First-principles data

When a (100)-cut slab of BeTl2SiTe4 (about 8 Å thick (on the ordered crystal's own axes)) is calculated with HISS, the VBM depth below vacuum is 5.94 eV.